In<sub>2</sub>Te (P-3m1) was studied in r2SCAN+rVV10, where its bulk modulus equals 32 GPa.
Within r2SCAN, the (411) surface of Sc3Ru4In (Im-3m) is found to have a surface energy of 1.80 J/m2.